* SrMg2As2 [P-3m1], (10-11) surface, 13.5 Å film: HISS conduction band minimum below the vacuum level 1.99 eV
* PdAuSnSb [P3m1], (11-20) surface, 6.3 Å film: HSE06 hybrid DFT (remark: doubtful: it includes the strain energy of another functional's geometry) surface energy per unit area 0.79 J m⁻²
* BaScIrO6 [P312], neutral O vacancy, 27-atom cell: r2SCAN meta-GGA average outward breathing displacement of the defect's nearest neighbours 0.329 Å, maximum change in position of a host atom 0.530 Å
* 1T-PtS2 [P-3m1]: r2SCAN+D3(BJ) unit-cell edge length a 3.547 Å; vs measured: a = 3.55 Å (CdI2 type)
* Sr4Pb4S4TeSe3 [R3m]: DFT (PBEsol) heat of formation -1.28 eV per atom
* Y2CrPt3Si4 [P-4m2], neutral Y-on-Pt antisite (4-fold site), 30-atom cell, from the pure elements: DFT (PBEsol) defect formation enthalpy ΔHf 3.74 eV
* (001)-oriented LaTiO3 surface [C2/m], 17.5 Å film: AM05 vacuum work function 1.25 eV
* (0001)-oriented Rh7Ni2 surface [P-31m], 12.8 Å film: r2SCAN meta-GGA surface energy per unit area 1.90 J m⁻²
* TaTi5Fe2 [P-4m2]: HISS (remark: doubtful: it relaxed to a cell whose proportions differ from the given one's by over 8%) volume 14.9 A^3/atom
* Co8BC3 [C2/m]: PBEsol+SOC average DOS within approximately ±0.4 eV of the Fermi level 1.190 states/eV per atom, maximum atom-resolved spin moment 0.366 μB, maximum on-site orbital magnetic moment (absolute value) 0.019 μB
* La3YSi4 [Amm2]: DFT (PBEsol) vL (polycrystal) 5.180 km s⁻¹, polycrystalline transverse sound velocity 3.084 km s⁻¹, elastic Debye temperature θD 352.9 K
* BaAs2O6 [C2/c]: HISS calculated maximum gap around the Fermi energy 6.379 eV, calculated HOMO-LUMO gap 6.379 eV
* CaNb2Ir2 [I4/mmm]: r2SCAN+D3(BJ)-ATM+SOC average DOS within approximately ±0.4 eV of the Fermi level 0.493 states/eV per atom
* (110)-oriented MgAgSn surface [F-43m], 9.1 Å film: DFT-LDA average DOS within approximately ±0.2 eV of the Fermi level 0.581 states/eV per atom
* SrY4Pt4 [C2/m]: DFT (PBEsol) heat of formation -1.00 eV per atom
* (001)-oriented RbSrCl3 surface [Pnma], 11.4 Å film: HISS calculated E_gap 6.52 eV
* (001)-oriented Pd4Al surface [P2_13], 13.2 Å film: DFT (PBEsol) surface energy per unit area 1.86 J m⁻²
* CoNiAs [F-43m]: r2SCAN+rVV10 average DOS within approximately ±0.2 eV of the Fermi level 0.730 states/eV per atom, Fermi velocity averaged over the Fermi surface 3.165 10⁵ m/s
* HfTiMoSi6 [P2], W substituting for Hf, 1 in 4: HSE06 hybrid DFT average DOS within approximately ±0.4 eV of the Fermi level 0.221 states/eV per atom
* Ni2Se3S, neutral S vacancy (V(S)) in a sheet, 36-atom cell, from the pure elements: HSE06 hybrid DFT (remark: doubtful: it includes the strain energy of another functional's geometry) defect formation enthalpy ΔHf 0.80 eV
* V4C2PS [P-6m2], B at the C position (B(C)), 1 in 8: r2SCAN+D3(BJ)-ATM average DOS within approximately ±0.4 eV of the Fermi level 0.549 states/eV per atom
* PdIn [P6/mmm]: DFT (PBEsol) average DOS within approximately ±0.4 eV of the Fermi level 0.390 states/eV per atom
* R-phase BiFeO3: PBEsol+DMFT max. long-lived d moment (PM state) 4.686 μB, instantaneous d-shell moment (maximum over sites) 4.715 μB
* Mg5Zn3 [P6_3/mcm], Sn at the Zn position (Sn(Zn)), 1 in 12: TM average DOS within approximately ±0.4 eV of the Fermi level 0.376 states/eV per atom
* (11-20)-oriented MoNi2 surface [P6/mmm], 10.1 Å film: r2SCAN+rVV10 vacuum work function 4.99 eV
* (010)-oriented MgCdZnSe3 surface [Imm2], 6.2 Å film: PBEsol+D3(BJ) conduction band minimum below the vacuum level 3.88 eV
* chalcopyrite CuBSe2, Hf at the Cu position (Hf(Cu)), 1 in 8: vdW-DF2 M_tot per cell 1.071 μB, maximum atom-resolved spin moment 0.454 μB
* (010)-oriented Sc6As2S surface [C2/m], 3.7 Å film: DFT (PBEsol) surface energy per unit area 1.40 J m⁻²
* monoclinic NiWO4, Pb at the Ni position (Pb(Ni)), 1 in 4: r2SCAN meta-GGA (remark: not the ground state) M_tot per cell 6 μB, maximum atom-resolved spin moment 1.705 μB
* TaNi3 [P6_3/mmc]: HSE06 hybrid DFT average DOS within approximately ±0.4 eV of the Fermi level 0.310 states/eV per atom
* (100)-oriented NiCu2Al surface [I-4m2], 3.6 Å film: WC vacuum work function 4.49 eV
* TaGe2 [P3_212], Co at the Ge position (Co(Ge)), 1 in 18: SevenNet-l3i5 (machine-learned potential) substitutional energy 0.23 eV